First-principles data

At the r2SCAN+D4 level, an isolated sheet of monoclinic In4S2Se3Te (space group Pm) (1-layer-thick film) shows a calculated energy band gap of 0.53 eV.